DFT results

| formula | symmetry | theory | max. magnon speed [km s⁻¹] |
|---|---|---|---|
| Ca2MnN2 | C2/m, No. 12 | r²SCAN | 36 |
| TiMnRuSn | I-4m2, No. 119 | r²SCAN | 42 |
| Co2MnS4 | Fd-3m | r²SCAN | 14 |
| TiNbPt6 | P4/mmm | r²SCAN | 20 |